DFT results

Formula  System  Method  Remark  net Bader charge of the titanium atom in the ground state [e]  Bader charge on Ti in the core-hole state, including the charge of the hole [e]
clean C54-TiSi2(001)  surface Ti atom (bonded to 8 Si, and to Cl of the adsorbate; 0.1 Å above the adsorbate-free surface's top heavy atom; one of 3 alike) beside reacted InCl3 (split into In (on Si) and 3 × Cl (on Ti)), adsorbed at a surface density of 0.64 × 10¹⁴ per cm²  r²SCAN on r²SCAN+rVV10 geometries  the thin slab distorts; the surface is metastable, as it has a lower form; other products may be lower  1.37  0.97